Within HISS, a regular Si-Si bond with added Cl near the interface of SiO2 on Si(001) (model 2) (1.9 Å into the Si from interface 1) (remark: one site in one model; the defect moves or rebonds away from this site; its rebonding leaves an atom further out short of a bond; not checked against measurements) is found to have a detachment energy of chlorine as a free atom, with the charge state staying at 0 of 1.60 eV and a Cl binding energy with respect to the isolated atom, Fermi energy at the centre of the Si band gap (positive if binding is favourable) of 1.60 eV. a C dangling bond with three Si neighbors and an added Cl atom near the 4H-SiC(0001)/Al₂O₃ interface (4H-SiC(0001̄) C-face/Al₂O₃, interface no. 2, 1.1 Å on the semiconductor side) was studied in HSE06 hybrid DFT (remark: one site in one model; the site was built around H, so may be tight; a lower structure may be missing; the passivant doesn't stay bonded at the defect; the defect moves or rebonds away from this site; its depth differs with its charge; not checked against measurements), where its detachment energy of chlorine as a free atom, with the charge state staying at -1 equals 1.08 eV, its energy released on binding a free Cl atom with the Fermi level in the middle of the 4H-SiC band gap equals 1.08 eV and its binding energy with respect to free atomic chlorine for a Fermi level at the 4H-SiC conduction-band edge (positive means favourable) equals 2.62 eV.